Relaxed structures from a DFT study of Si3Ge (P-4m2) with Cd on 2.08% of the Si sites (7.5×10²⁰ cm⁻³); ordered alloy, periodic array of neutral dopants, site beside 2 Si and 2 Ge, at the undoped r2SCAN lattice

They can include metastable forms, forms that only their symmetry keeps from distorting, and reference structures, such as a clean host or a free molecule. Many lattices were held, and may come from another functional.

A doped cell (1 Cd, 16 Ge and 47 Si atoms, net moment 0.5 μB), relaxed in r2SCAN on the undoped crystal's lattice:
64
Lattice="0 0 -10.9852 7.7711 7.7711 5.4926 7.7711 -7.7711 -5.4926" pbc="T T T"
Si 5.836 -3.891 -12.381
Si 9.714 -3.745 -12.33
Ge 3.889 -3.882 -10.985
Ge 7.77 -3.867 -10.968
Ge 11.658 -3.867 -10.968
Si 7.78 -5.828 -9.588
Si 3.88 -1.935 -9.589
Si 7.758 -1.928 -9.562
Si 11.67 -1.928 -9.562
Si 7.799 1.943 -9.583
Si 11.629 1.943 -9.583
Si 5.832 -5.828 -8.243
Si 5.809 -1.924 -8.239
Si 9.714 -1.947 -8.235
Cd 1.943 1.943 -8.239
Si 5.875 1.943 -8.241
Si 9.714 1.943 -8.233
Si 13.552 1.943 -8.241
Si 5.813 -3.872 -6.916
Si 9.714 -3.894 -6.89
Si 5.821 0.006 -6.889
Si 9.714 -0.002 -6.89
Si 13.607 0.006 -6.889
Si 5.821 3.88 -6.889
Si 9.714 3.888 -6.89
Si 1.943 -0.14 -6.837
Ge 3.885 -3.886 -5.493
Ge 7.752 -3.884 -5.51
Ge 3.887 -0.019 -5.475
Ge 7.768 -0.003 -5.493
Ge 11.66 -0.003 -5.493
Ge 7.768 3.889 -5.493
Si 7.631 -5.828 -4.148
Si 3.899 -1.958 -4.07
Si 7.777 -1.951 -4.097
Si 11.651 -1.951 -4.097
Si 3.877 1.943 -4.096
Si 7.769 1.943 -4.095
Si 11.659 1.943 -4.095
Si 7.777 5.836 -4.097
Si 5.824 1.943 -2.751
Si 9.714 1.943 -2.753
Si 5.847 -1.962 -2.746
Si 1.943 -1.939 -2.742
Si 9.714 -1.896 -2.744
Si 1.943 1.943 -2.746
Si 5.847 5.847 -2.746
Si 9.714 5.781 -2.744
Si 1.943 0.009 -1.397
Si 5.843 -0.013 -1.423
Si 9.714 0.028 -1.402
Si 13.584 -0.013 -1.423
Si 5.843 3.899 -1.423
Si 9.714 3.858 -1.402
Ge 3.904 -0.001 -0.017
Ge 7.771 0 0
Ge 11.656 0 0
Ge 15.523 -0.001 -0.017
Ge 3.904 3.887 -0.017
Ge 7.771 3.885 0
Ge 7.77 7.752 0.017
Si 4.026 1.943 1.345
Si 7.758 5.813 1.423
Si 5.809 5.809 2.746

A doped cell (1 Cd, 16 Ge and 47 Si atoms), relaxed in r2SCAN on the undoped crystal's lattice:
64
Lattice="0 0 -10.9852 7.7711 7.7711 5.4926 7.7711 -7.7711 -5.4926" pbc="T T T"
Cd 7.771 -5.828 -15.008
Si 5.801 -3.886 -12.354
Si 9.741 -3.886 -12.354
Ge 7.771 -7.761 -10.987
Ge 3.863 -3.864 -10.956
Ge 7.771 -3.896 -10.987
Si 7.771 -5.828 -9.584
Si 3.862 -1.915 -9.579
Si 7.771 -1.948 -9.588
Si 11.68 -1.915 -9.579
Si 3.92 1.943 -9.578
Si 7.771 1.943 -9.586
Si 11.623 1.943 -9.578
Si 5.828 -5.828 -8.252
Si 5.813 -1.927 -8.264
Si 9.729 -1.927 -8.264
Si 1.936 -1.922 -8.228
Si 13.606 -1.922 -8.228
Si 5.851 1.943 -8.239
Si 9.691 1.943 -8.239
Si 2.093 1.943 -8.141
Si 13.449 1.943 -8.141
Si 5.817 -3.871 -6.932
Si 9.726 -3.871 -6.932
Si 1.97 0 -6.861
Si 5.829 -0.003 -6.895
Si 9.713 -0.003 -6.895
Si 13.572 0 -6.861
Si 5.829 3.889 -6.895
Si 9.713 3.889 -6.895
Ge 7.771 -3.795 -5.601
Ge 3.896 -3.895 -5.501
Ge 3.908 -0.022 -5.463
Ge 7.771 0.005 -5.49
Ge 11.634 -0.022 -5.463
Ge 3.908 3.908 -5.463
Ge 7.771 3.881 -5.49
Si 3.909 -1.971 -4.087
Si 7.771 -1.954 -4.092
Si 11.633 -1.971 -4.087
Si 3.893 1.943 -4.091
Si 7.771 1.943 -4.083
Si 11.649 1.943 -4.091
Si 7.771 5.839 -4.092
Si 1.958 -1.959 -2.771
Si 1.943 1.943 -2.759
Si 5.835 -1.963 -2.736
Si 9.708 -1.963 -2.736
Si 5.829 1.943 -2.739
Si 9.713 1.943 -2.739
Si 1.954 -0.014 -1.439
Si 5.827 -0.007 -1.404
Si 9.715 -0.007 -1.404
Si 13.588 -0.014 -1.439
Si 5.827 3.893 -1.404
Si 9.715 3.893 -1.404
Ge 3.875 0.01 -0.009
Ge 7.771 -0.003 -0.003
Ge 11.667 0.01 -0.009
Ge 3.875 3.876 -0.009
Ge 7.771 3.888 -0.003
Si 7.771 5.834 1.398
Si 5.813 5.812 2.721
Ge 7.771 7.68 5.384
